First-principles data

When the (100) MgAgZn2 surface (space group I-4m2) (4.1 Å slab) is calculated with DFT-PBEsol (remark: doubtful), the work function Φ is 3.84 eV.
We ran WC on V6Mo2Mn (space group C2/m) and found that its near-Fermi-level density of states (DOS, window half-width ≈ 0.2 eV) is 0.992 states/eV per atom.
We ran hybrid DFT (HSE06) on the (110) MgTaPt2 surface (space group P4/mmm) (8.1 Å slab) and found that its work function Φ is 4.53 eV.
We ran SG4 on LaTl2P2S7 (space group C2/m) and found that its calculated widest band gap in the vicinity of the Fermi level is 1.980 eV and its calculated electronic gap between occupied and empty levels is 1.980 eV.